DFT results

crystal	case	theory	remark	ΔE_B(In 1s, initial state) with respect to the pristine-film In average [eV]	In 1s BE shift (initial state only, same atom, defective minus pristine) [eV]
non-crystalline InGaZnO4	In atom (bonded to 6 O; 3.37 Å from the defect) at an O vacancy holding two H (charge +2; as one H on metal and a hydroxyl; the missing O was bonded to 3 In and 1 Zn; nearest metals In at 1.8 Å, Zn at 2.0 Å, In at 2.4 Å, In at 2.6 Å and Ga at 3.5 Å)	DFT (r2SCAN)	not checked against measurements; a learned potential made the glass; includes a lasting rearrangement of the glass; without the cell's charged background, about 0.2 eV higher per unit of positive charge; with the core hole its sign may differ	-0.41	0.10